Computed values

- BPSG dielectric containing three boron and two phosphorus atoms per 14 silicon atoms (represented by Si$_{28}$B$_{6}$P$_{4}$O$_{75}$), reaction B-O + CH3OH → B-OCH3 + H-O of one molecule with one B-O bond, one representative 1.35 Å B–O bond in a 149° B–O–Si linkage, with 3 O ligands on the attacked B and 1 B and 1 Si on the leaving O: transition-state theory on r²SCAN+rVV10 (remark: not checked against measurements; the glass is a bond-switching model; may be several orders of magnitude too high; the attacked bond doesn't fully break; no tunnelling or back reaction) log10 of the rate constant in s⁻¹ from the pre-reaction complex at 25 °C -6.1
- outward diffusion of N at the Al/Ru-terminated RuAl(110) surface, the most weakly bound atom of an adsorbed layer of 5.3 N atoms/nm² (4 per cell), with the others left on the surface, from its most stable site up to 2.15 Å deep to that on the surface: rev-vdW-DF2 + harmonic transition-state theory (remark: not checked against measurements) log₁₀(k/s⁻¹) at 200 °C 7.7, log₁₀(k/s⁻¹) at 300 °C 8.7, log₁₀(k/s⁻¹) at 400 °C 9.3
- O diffusion into the Ru(10-11) surface, 4.5 O/nm² (3/cell), weakest-bound adatom, surface → subsurface (≤ 2.15 Å deep), most stable site of each, rest on the surface: RPBE + harmonic transition-state theory on rescaled rev-vdW-DF2 geometries and vibrations (remark: not checked against measurements) log₁₀(k/s⁻¹) at 200 °C -20.3, log₁₀(k/s⁻¹) at 300 °C -14.5, log₁₀(k/s⁻¹) at 400 °C -10.5
- inward diffusion of F at the Mo(111) surface, 1.9 F atoms/nm², from its most stable site up to 2.15 Å deep to that 2.15 to 4.3 Å deep: rev-vdW-DF2 + harmonic transition-state theory (remark: not checked against measurements) log₁₀(k/s⁻¹) at 200 °C 4.3, log₁₀(k/s⁻¹) at 300 °C 5.7, log₁₀(k/s⁻¹) at 400 °C 6.7
- amorphous La2Hf2O7, reaction Hf-O + H2 → Hf-H + H-O of one molecule with one Hf-O bond, at one 1.98 Å bond picked for a low transition state, with the attacked Hf bonded to 6 O, and the leaving O to 1 Hf and 2 La at angles of 106° and 128° to the bond: transition-state theory on r²SCAN+rVV10 (remark: not checked against measurements; a learned potential made the glass; other bonds change too; may be several orders of magnitude too high; the search is unsure in glasses with a metal; rough, as the saddle's unstable mode wasn't resolved; the attacked bond doesn't fully break; no tunnelling or back reaction) log10 of the rate constant in s⁻¹ from the pre-reaction complex at 25 °C 1.1
- inward diffusion of C at the stepped Rh(211) surface, 1.4 C atoms/nm², from its most stable site on the surface to that up to 2.15 Å deep: BEEF-vdW + harmonic transition-state theory on rescaled rev-vdW-DF2 geometries and vibrations (remark: the same calculation in rev-vdW-DF2 missed its lab check) log₁₀(k/s⁻¹) at 200 °C -1.9, log₁₀(k/s⁻¹) at 300 °C 0.7, log₁₀(k/s⁻¹) at 400 °C 2.5